First-principles data

Hg2TaBr6 (P-1); r2SCAN, of the electrons alone, at long wavelengths; n 2.512; linear birefringence 0.767
sodium silicide (NaSi) (No. 218); r2SCAN, of the electrons alone, at long wavelengths; n 2.814; linear birefringence 0.000
LuSF (No. 129); r2SCAN, of the electrons alone, at long wavelengths; n 2.337; linear birefringence 0.300
Li3Al3O2(CN2)4 (No. 164); r2SCAN, of the electrons alone, at long wavelengths; n 1.802; linear birefringence 0.306
lead mercury fluoride (PbHgF4) (No. 141); r2SCAN, of the electrons alone; n 1.844; linear birefringence 0.013
BOF (No. 31); r2SCAN, of the electrons alone; n 1.518; linear birefringence 0.095
ThSeS (No. 62); r2SCAN, of the electrons alone, at long wavelengths; n 3.048; linear birefringence 0.043
Pb(OH)2 (No. 43); r2SCAN, of the electrons alone, at long wavelengths; n 1.940; linear birefringence 0.168; vs experiment: Pb(OH)2 (orthorhombic, Pca21): refractive index 2.229 (at 589 nm)
lithium nickel fluoride (LiNiF3) (No. 161); PBE+U, of the electrons alone; n 1.544; linear birefringence 0.007
(C2H8N)2(Br2)Br2 (No. 12); r2SCAN, of the electrons alone, at long wavelengths; n 1.831; linear birefringence 0.674
Li2MgGeO4 (No. 7); r2SCAN, of the electrons alone; n 1.670; linear birefringence 0.017
Li4BaTe3 (P4/mmm); r2SCAN, of the electrons alone, at long wavelengths; n 2.316; linear birefringence 0.021
AlN2Cl3 (P63mc); r2SCAN, of the electrons alone; n 1.519; linear birefringence 0.027
HfSeS (No. 166); r2SCAN, of the electrons alone; n 2.784; linear birefringence 1.066
Be3P4O13 (No. 1); r2SCAN, of the electrons alone, at long wavelengths; n 1.526; linear birefringence 0.016
AsSeI (No. 156); r2SCAN, of the electrons alone, at long wavelengths; n 3.675; linear birefringence 1.329
Si3O5(OH)2 (No. 5); r2SCAN, of the electrons alone, at long wavelengths; n 1.518; linear birefringence 0.027; vs experiment: Si3O5(OH)2 (silhydrite): refractive index 1.466 (at 589 nm, mean index)
Ti2O3Cl2 (No. 199); r2SCAN, of the electrons alone; n 1.612; linear birefringence 0.000
Cs4Mo2O7(O2) (No. 1); r2SCAN+U, of the electrons alone, at long wavelengths; n 1.651; linear birefringence 0.013
SbAsCl2F6 (No. 59); r2SCAN, of the electrons alone; n 1.566; linear birefringence 0.089
NaOCN (R3m); r2SCAN, of the electrons alone, at long wavelengths; n 1.463; linear birefringence 0.244; vs experiment: refractive index 1.627 (F5_1 type, at 589 nm, along c)
delafossite CuCoO2; r2SCAN+U, of the electrons alone, at long wavelengths; n 3.020; linear birefringence 0.309